1. trigonal NbMoN2 in P-3m1, under uniaxial strain of -3% in the [0001] direction: PW91 electronic density of states near the Fermi level (within about 0.2 eV) 0.383 states/eV per atom
2. AgFeRhF6 in P42nm: PBE+U max. atomic spin moment ms 3.790 Bohr magnetons
3. Zr4Cr2C3N3 in P4mm, spins alternating (100) planes: DFT-PBE magnetic moment per atom 0.02 μB/atom
4. orthorhombic WMoSi4 in Cmme, +2% (010) biaxial strain: CHGNet 0.3.0 (machine-learned potential) volume per atom 13.9 Å³ per atom